Simulation summary

[mBEEF] AuAgIn, (001) thin film, about 9 Å thick, with Ni for the outermost Au (remark: doubtful): DOS within ~0.2 eV of E_F = 0.513 states/eV per atom
[r2SCAN] ZrWSi, (001) thin film, about 8 Å thick (on the ordered crystal's own axes), with Ta for the outermost Zr: DOS within ~0.2 eV of E_F = 0.614 states/eV per atom
[rMS-RPBEl] CaRu4Sn6 (I-42m), (001) surface, 4.9 Å film (remark: doubtful): DOS within ~0.2 eV of E_F = 1.064 states/eV per atom
[HSE06] rhombohedral In5Bi (R32), (10-10) facet, 9.9 Å film (remark: doubtful: the cells may differ in a second way, such as a distortion that only some of them made, so their differences needn't come from the stated change): DOS within ~0.2 eV of E_F = 0.310 states/eV per atom
[LDA] trigonal MgYNi2Si2 (P-3m1), (11-20) facet, 6.0 Å film: DOS within ~0.2 eV of E_F = 0.657 states/eV per atom
[HSE06] monoclinic Pt4AuSn (P21/m), (0 0 1) facet, 20.8 Å film: DOS within ~0.2 eV of E_F = 0.500 states/eV per atom
[HSE06] Zr3Co2PtAl3 (P-62m): DOS within ~0.2 eV of E_F = 0.411 states/eV per atom
[BLYP] tetragonal Zr2Ta2Rh (I4/mmm), (1 1 0) facet, 9.4 Å film: DOS within ~0.2 eV of E_F = 0.989 states/eV per atom
[LDA] monoclinic SrFeO2Cl (C2/m) (remark: not the ground state): DOS within ~0.2 eV of E_F = 0.548 states/eV per atom, spin polarisation near the Fermi level = -31.42 %, maximum atom-resolved spin moment = 3.603 μB
[optPBE-vdW] orthorhombic Mg3PtPd (Cmcm), (1 1 0) facet, 8.8 Å film: DOS within ~0.2 eV of E_F = 0.337 states/eV per atom
[BLYP] WPd12 (Im-3), (001) surface, 11.0 Å film: DOS within ~0.2 eV of E_F = 1.043 states/eV per atom
[r2SCAN] trigonal Cu2SnBi (P-3m1), (10-10) facet, 11.0 Å film: DOS within ~0.2 eV of E_F = 0.301 states/eV per atom
[r2SCAN+rVV10+SOC] monoclinic ZrTa2C3 (C2/c), (0 1 0) facet, 9.6 Å film: DOS within ~0.2 eV of E_F = 0.342 states/eV per atom
[r2SCAN] cubic ZrIrNiAl (F-43m): DOS within ~0.2 eV of E_F = 0.621 states/eV per atom, average v_F = 4.178 10⁵ m/s
[PBEsol] tetragonal Sc4TiN5 (I4/mmm), (1 1 0) facet, 4.4 Å film: DOS within ~0.2 eV of E_F = 0.193 states/eV per atom
[r2SCAN+rVV10] rhombohedral Ba2RhNi (R3m): DOS within ~0.2 eV of E_F = 0.451 states/eV per atom, average v_F = 3.040 10⁵ m/s, spin polarisation near the Fermi level = 13.62 %, maximum atom-resolved spin moment = 0.080 μB
[PBEsol] hexagonal TmPtP (P-6m2): DOS within ~0.2 eV of E_F = 3.432 states/eV per atom, average v_F = 0.823 10⁵ m/s, spin polarisation near the Fermi level = -87.50 %, maximum atom-resolved spin moment = 1.404 μB
[TASK] cubic YAuAgAl (F-43m), (1 1 0) facet, 4.8 Å film (remark: doubtful): DOS within ~0.2 eV of E_F = 0.291 states/eV per atom
[PBEsol] orthorhombic LaPdIn2 (Cmcm), (0 0 1) facet, 11.2 Å film: DOS within ~0.2 eV of E_F = 0.634 states/eV per atom
[HISS] rhombohedral VCo2Si3 (R3m): DOS within ~0.2 eV of E_F = 0.267 states/eV per atom
[WC] monoclinic Ni4Au2Sn7 (C2/m), (1 0 0) facet, 19.7 Å film: DOS within ~0.2 eV of E_F = 0.458 states/eV per atom
[MVS] SrMgAg5, (100) thin film, about 7 Å thick, with Au for the outermost Ag (remark: doubtful): DOS within ~0.2 eV of E_F = 0.337 states/eV per atom
[PBEsol] orthorhombic Ni3CuAl2 (Cmmm), (1 0 0) facet, 3.5 Å film: DOS within ~0.2 eV of E_F = 0.775 states/eV per atom
[PBEsol] orthorhombic ScAu2Si (Cmcm), (0 0 1) facet, 6.9 Å film: DOS within ~0.2 eV of E_F = 0.611 states/eV per atom